| formula | space group | case | theory | result |
|---|---|---|---|---|
| Mo1 S2 Se2 W1 | P-6m2 | -1.5% (0001) biaxial strain | PBE+D3(BJ) | lowest optical phonon at the zone centre (negative if imaginary) 34.23 cm⁻¹ |
| Ba1 F1 I1 | P4/nmm | in the BaFBr lattice | GGA-PBEsol | hole mass (harmonic mean over directions) 0.692 m_e |
| α-GeTe | R3m | external pressure of 2 GPa | HSE06 hybrid DFT | calculated smallest direct gap 0.833 eV |
| Cd1 Pb1 Te2 | R-3m | -1.5% (0001) biaxial strain | GGA-PBEsol | volume 29.7 Å³/atom |